Simulation summary

When vacancy-mediated diffusion of substitutional Ge paired with a vacancy on the Ru sublattice along the Σ3 (111)[1-10] symmetric tilt boundary of CsCl-type RuAl is calculated with DFT (PBEsol) (remark: not checked against measurements), the segregation energy referenced to the identical defect in bulk RuAl (negative values favor segregation) is -1.57 eV.